Computed values

With PBEsol, we obtain for Cs1 Cu1 I2 [P4/nmm] a ΔH<sub>f</sub> of -0.94 eV per atom.
Calculations on BaSnTe [P-6m2] with PET-OMat-S (machine-learned potential) yield a ΔH<sub>f</sub> of -0.74 eV per atom.